An ordered monolayer of the phosphonic acid C4H11O3P (R-PO(OH)2 → RPO3H* + H*, R = butyl, H* on a surface anion) on bare (-111)-oriented monoclinic ZrO<sub>2</sub> surface was studied in BEEF-vdW on rev-vdW-DF2 geometries (remark: not checked against measurements; a small difference, which magnifies errors; at one density or more, a proton has passed between the heads, so the equation gives their average form; at one density or more, protons moved, so the layer isn't quite the equation's product), where its reaction energy per added molecule (on going from 2.25 to 4.51 per nm², negative if favourable) equals -1.3 eV.
A Cl atom (bonded to Hf of the surface; accepting an H bond from O) of reacted SiMe3Cl (split into C3H9Si (on O) and Cl (on Hf)) on HfO<sub>2</sub>(-111) (monoclinic, hydroxylated, 2.3 terminal OH nm⁻² + 2.3 bridging OH nm⁻²) (coverage 0.76 per nm²) was studied in r²SCAN ΔSCF on r²SCAN+rVV10 geometries (remark: its lab check passed, but had no case like this; other products may be lower), where its core-level Cl 2p3/2 binding energy (from the vacuum level of the adsorbate-free surface, calibrated to one measured line) equals 203.21 eV.
Within RPBE on rescaled PBEsol geometries, the step along [010] on the (100) surface of TiN (space group Fm-3m) (unreconstructed, one layer high, from the vicinal (601) surface with terraces 12.6 Å wide) (remark: rough, as it depends on the slab's thickness; such dipoles came out smaller than the few measured ones) is found to have a step dipole moment per period (positive if it lowers the work function) of 0.002 D.
Within ωB97X-D3(BJ), gaseous InO⁺ (triplet, in loosely held pieces, cation of: indium monoxide) is found to have a zero-point energy of 0.008 eV and a harmonic wavenumber of 130 cm-1.
the gas-phase ligand exchange MoH2Cp2 + SiH2I2 → MoHCp2I + SiH3I was studied in ωB97X-D3(BJ), where its reaction entropy at 298 K and 1 bar equals -3.2 J/(mol K) and its zero-point contribution to the reaction enthalpy equals 1.6 kJ/mol.
Sn at the [1-10] Σ19 (116) symmetric tilt grain boundary in bcc Mo (substituting for Mo 2.6 Å from the boundary plane, one solute atom per 0.61 nm²) was studied in r²SCAN (remark: this method missed its lab check), where its segregation energy from a substitutional site in bulk Mo (negative if bound) equals -1.10 eV.
Molybdenum in an interstitial position (Mo<sub>i</sub>) in h-boron nitride was studied in r²SCAN+rVV10 with HSE06 band edges (remark: a lower state may be missing; a further charge may be stable; a charge may not be stable), where its lowest stable charge equals -2 e.
Within r²SCAN, a silicon-for-oxygen substitution (SiO) in tetragonal lead titanate (on the 1b site with 1 Ti neighbours at a mean 1.76 Å) is found to have a distance from the Si atom to its nearest neighbour, O (charge +6) of 1.68 Å, a displacement of the Si atom from the lattice site (charge +6) of 3.51 Å, a distance from the Si atom to its nearest neighbour, O (charge +2) of 1.73 Å, a displacement of the Si atom from the lattice site (charge +2) of 1.32 Å, a distance from the Si atom to its nearest neighbour, Ti (charge -2) of 2.32 Å and a displacement of the Si atom from the lattice site (charge -2) of 0.14 Å.
Within HSE06-D3(BJ)//r²SCAN+rVV10, the reaction Ge2H6 → GeH3* + GeH3* on pristine Ge(100) with tilted dimers in a p(2×2) arrangement (1.28 nm² cell) (remark: r2SCAN+rVV10 missed its lab check on barriers; a lower path may exist) is found to have an activation barrier (from the adsorbed state) of 1.01 eV and a transition-state energy (relative to the separated reactants) of 0.21 eV.
Within HSE06 on r²SCAN geometries, an O atom (bonded to 2 In and 1 Ga at 1.81 to 2.18 Å) in amorphous indium gallium zinc oxide with an atomic ratio of In:Ga:Zn = 1:3:2 (defect-free, quenched sample 2) (remark: such values missed their lab check; a learned potential made the glass) is found to have a quadrupole coupling C_Q of ¹⁷O of 3.81 MHz.
An iron-for-indium substitution (FeIn) in bixbyite indium oxide (space group Ia-3, #206) (on the In site with 6 O neighbours at a mean 2.18 Å, net spin 3 μB at charge +2 and 4 μB at charge +1, in a metastable form at charge +1) was studied in r²SCAN (remark: a lower electronic state was found; from an extrapolated curve; such barriers missed their lab check, and real ones can be far lower), where its classical capture barrier from the configuration-coordinate curves (electron capture at charge +2) equals 0.03 eV and its Marcus capture barrier (electron capture at charge +2) equals 0.04 eV.
The reaction AsH* → As* + H* (decomposition of an adsorbed fragment; the group's H moves to a surface Si atom that is two bonds from its site) bridging the two atoms of one dimer (Si and Si) on otherwise clean Si(001)-(2×1) surface (2.36 nm² cell) was studied in HSE06-D3(BJ)//r²SCAN+rVV10 (remark: r2SCAN+rVV10 missed its lab check on barriers; a spin crossing wasn't calculated; the path was followed in a higher electronic state), where its activation barrier equals 0.94 eV.